First-principles data

AlLiS<sub>2</sub> in No. 160, substitutional Sn on the Al site (Sn<sub>Al</sub>), 1 in 7; rSCAN; total magnetic moment per cell 1 Bohr magnetons; max. atomic spin moment m<sub>s</sub> 0.185 Bohr magnetons